RuH2(PF3)4(ads) → RuH(PF3)4(ads) + H(ads) on Ru(0001) at an O precoverage of 7.5 nm⁻², periodic surface cell of 1.59 square nanometres
functional: harmonic transition-state theory on optB88-vdW//rev-vdW-DF2
remark: the same calculation in rev-vdW-DF2 missed its lab check on clean surfaces' barriers; an adsorbed state may be short-lived; it may split as it lands; may be too fast, as any rise to the separated fragments isn't counted
log10 of the rate constant of the forward reaction in s⁻¹ at 200 °C: 6.9
log10 of the rate constant of the forward reaction in s⁻¹ at 300 °C: 7.9
log10 of the rate constant of the forward reaction in s⁻¹ at 400 °C: 8.7

an N dangling bond (backed by two Ga and one Al) with S in place of the N near the interface of SiO2 on the polar faces of Al0.25Ga0.75N, 1.1 Å into the Al0.25Ga0.75N from interface 2, the N face, (000-1), of Al0.25Ga0.75N against SiO2
functional: HISS
remark: one site in one model; shallow levels aren't counted
stable charge state for EF from EV to EC in Al0.25Ga0.75N: 0.00 e

CF2 adsorbed on fluorinated α-Al2O3(1-102), with 8.2 terminal F and 8.2 bridging F per nm², coverage 0.82 per nm², intact
functional: r2SCAN+rVV10
remark: the surface is metastable, as it has a lower form; a bond of the surface opens
minimum C-Al distance between adsorbate C and surface Al: 2.10 Å
largest Δr(C–F) upon adsorption: -0.036 Å

an extra Ni atom in organosilicate glass (SiCOH) with CH2 as a quarter of its bridges, charge +1, Fermi level at mid-gap, mean over cells' lowest sites
functional: HSE06 on r2SCAN geometries
remark: not checked against measurements; the glass is a bond-switching model
solution energy referenced to the isolated Ni atom: -1.51 eV

pristine Cu(111) after an uptake of 9.1 Cl atoms nm⁻², recoil ejection of Cu from the surface, Cu kicked along the outward surface normal with 7.485 eV, bonded by 9 Cu-Cu and 3 Cu-Cl bonds, 1.60 Å beneath the topmost atom, 0.66 nm² supercell, T = 0 K, single trajectory
functional: r2SCAN molecular dynamics
Cu rise (t = 87.12 fs): 3.54 Å
Cu rise (t = 105.53 fs): 4.08 Å
Cu rise (t = 123.95 fs): 4.52 Å
Cu rise (t = 150.29 fs): 5.03 Å
Cu rise (t = 181.55 fs): 5.52 Å

CCCC(CF)O adsorbed on θ-CuAl2(101) (Al/Cu-terminated)
functional: r2SCAN+rVV10//rev-vdW-DF2
remark: the same calculation in rev-vdW-DF2 missed its lab check; the surface itself rearranges
formation energy relative to CH4(g), H2O(g), HF(g) and H2(g): 10.25 eV

SiH3CH3(ads) → CH3(ads) + SiH3(ads) on NbSi2(10-12) (Si termination, F precoverage 16.3 nm⁻²), periodic surface cell of 1.53 square nanometres
functional: rev-vdW-DF2
remark: not checked against measurements; the surface itself rearranges; it may split as it lands; the layer rearranges into a higher form than its reference, and a lower one may exist; the layer has a lower arrangement that the search missed; may include a further rebuilding of the surface
ΔEr (each adsorbed species calculated separately): 0.68 eV

cubic Y2O3 [Ia-3], Co on Y's site, charge +2, spin 3, on the Y site with 6 O at a mean 2.28 Å, about C1 symmetry, nucleus: O with 1 Co at 1.84 Å and 3 Y at 2.45 to 2.64 Å, 1.84 Å from the atom with the most spin
functional: HSE06 hybrid DFT
remark: a lower, rearranged state exists
¹⁷O HFC principal value Aii (lowest in magnitude): -9.23 MHz
¹⁷O principal hyperfine coupling constant (middle by magnitude): -14.8 MHz
¹⁷O A-tensor eigenvalue of largest magnitude: -18.4 MHz
core-polarization contribution to the ¹⁷O isotropic hyperfine coupling constant: 11.6 MHz